DFT results

The (11-20) surface of AgInSn (P3m1) (5.1 Å film) was studied in PBEsol (remark: doubtful: it includes the strain energy of another functional's geometry), where its surface energy γ equals 0.56 J/m².

Within PET-OMat-S (machine-learned potential), the (100) surface of TiCuAl2 (Imm2) (5.5 Å film) is found to have a surface energy γ of 1.31 J/m².

Within LDA, the (10-10) surface of hexagonal FeTe (P63/mmc) (14.3 Å film) (remark: doubtful: it includes the strain energy of another functional's geometry) is found to have a surface energy γ of 0.99 J/m².

Within PBEsol, orthorhombic Sn8AuPd (010) (C222, orthorhombic) (11.6 Å thick film) is found to have a surface energy γ of 0.46 J/m².

Within LDA, trigonal Ni2CoSi6 (10-10) (P-3m1, trigonal) (6.6 Å thick film) (remark: doubtful: it includes the strain energy of another functional's geometry) is found to have a surface energy γ of 2.00 J/m².

Within SevenNet-l3i5 (machine-learned potential), corundum-type In2S3 (0001) (5.9 Å thick film) is found to have a surface energy γ of 0.21 J/m².

Within r2SCAN, orthorhombic Ag2Mg (001) (Cmcm, orthorhombic) (4.8 Å thick film) (remark: doubtful: it includes the strain energy of another functional's geometry) is found to have a surface energy γ of 0.84 J/m².

Within PET-OMat-S+D3(BJ) (machine-learned potential), monoclinic ordered Ga0.5Al0.5N (010) (Cm, monoclinic) (6.3 Å thick film) is found to have a surface energy γ of 2.37 J/m².

Within PET-OMAD-S (machine-learned potential), the (100) surface of Ta5Nb (P2/m) (8.5 Å film) is found to have a surface energy γ of 2.73 J/m².

orthorhombic TiSi (010) (Cmmm, orthorhombic) (8.4 Å thick film) was studied in WC (remark: doubtful: it includes the strain energy of another functional's geometry), where its surface energy γ equals 1.40 J/m².

tetragonal Al4La (100) (I4/mmm, tetragonal) (6.5 Å thick film) was studied in PBE, where its surface energy γ equals 0.92 J/m².

Within PBE+D4, the (110) surface of AlSb (F-43m) (8.7 Å film) (remark: doubtful: it includes the strain energy of another functional's geometry) is found to have a surface energy γ of 0.75 J/m².

C54 TiGe2 (100) (5.1 Å thick film) was studied in PBE, where its surface energy γ equals 0.91 J/m².

The (11-20) surface of In4AlP5 (R3m) (6.1 Å film) was studied in PBEsol, where its surface energy γ equals 0.76 J/m².

The (001) surface of CrF2 (P21/c) (11.8 Å film) was studied in PBEsol, where its surface energy γ equals 0.88 J/m².

orthorhombic Co2Fe3 (010) (Fmmm, orthorhombic) (4.0 Å thick film) was studied in PET-OMat-S (machine-learned potential), where its surface energy γ equals 2.34 J/m².